{"formula": "AlGaN₅ScY₂", "sg": "Cm", "case": "uniaxial strain ∥ [100]: +1.5%", "xc": "B3LYP", "calculated band gap Eg [eV]": 2.51}
{"formula": "HfO₃Zn", "sg": "R32", "case": "+2.25% strain along the [0001] axis, no transverse cell relaxation", "xc": "PBE+U", "electron effective mass m* [m₀]": 0.37}
{"formula": "C₆Si₅Sn", "sg": "Cm", "case": "uniaxial strain ∥ [001]: -0.75%", "xc": "HSE06@PBE", "calculated direct band gap [eV]": 3.218}
{"formula": "CuW", "sg": "P4/nmm", "case": "+1.6% isotropic strain within the (100) plane", "xc": "PW91", "DOS near EF (about ±0.2 eV) [states/eV per atom]": 0.575, "Fermi velocity averaged over the Fermi surface [10⁵ m/s]": 3.788}
{"formula": "Cd₄S₃Se₃Zn₂", "sg": "P3m1", "case": "biaxially strained by +1.5% in the (0001) plane, cell otherwise fixed", "xc": "PET-OMAD-S (machine-learned potential)", "total energy per atom referenced to zero strain [meV atom⁻¹]": 4.201, "mean in-plane stress σ∥ (positive = tensile) [GPa]": 1.783}
{"formula": "Ge₃N₄", "sg": "Fd-3m", "case": "using the Si₃N₄ cell parameters", "xc": "PET-OMat-S (machine-learned potential)", "Voigt–Reuss–Hill shear modulus [GPa]": 214.9, "aggregate Young's modulus Y (VRH) [GPa]": 562.0, "stiffness matrix element C11 [GPa]": 680.6, "stiffness matrix element C12 [GPa]": 390.2, "stiffness matrix element C44 [GPa]": 279.4, "VRH Poisson's ratio": 0.308, "experimental value": "unstrained Ge3N4 (γ, spinel, Fd-3m): shear modulus = 141 GPa (nanoindentation)"}
{"formula": "double perovskite LiO₆ReSr₂", "sg": "Fm-3m", "xc": "DFT (PBEsol)", "density [g/cc]": 6.496, "mean NN distance [angstrom]": 2.063, "cell length a [angstrom]": 7.802, "average nearest-neighbor distance at the 12-coordinate Sr site [angstrom]": 2.759}
{"formula": "AuKO₆Se", "sg": "P312", "case": "4 GPa", "xc": "PBEsol+D3", "calculated direct band gap [eV]": 1.544}
{"formula": "NASICON-type CaO₂₄P₆Ti₄", "case": "+2.25% strain along the [0001] axis, no transverse cell relaxation", "xc": "DFT (PBEsol)", "remark": "doubtful", "harmonic mean of the directional hole effective masses [m₀]": 6.223}
{"formula": "Al₄NP₃", "sg": "Amm2", "xc": "r2SCAN+rVV10", "remark": "doubtful: the gap is so narrow that the bands may be crossed or inverted", "calculated direct band gap [eV]": 0.040}
{"formula": "CoNi3Si8", "sg": "Cmmm", "case": "-1.5% uniaxial strain along [001]", "xc": "DFT (PBE)", "DOS near EF (about ±0.4 eV) [states/eV per atom]": 0.218, "total energy per atom referenced to zero strain [meV atom⁻¹]": 1.964, "uniaxial normal stress (compression negative) [GPa]": -2.806}
{"formula": "GeO₄Zr", "sg": "P2₁/m", "case": "6 GPa", "xc": "DFT (r2SCAN)", "cell length a [angstrom]": 6.943, "lattice constant b [angstrom]": 3.570, "lattice constant c [angstrom]": 5.860, "density [g/cc]": 5.783, "mean NN distance [angstrom]": 1.855, "average nearest-neighbor distance at the 8-coordinate Ge site [angstrom]": 2.231}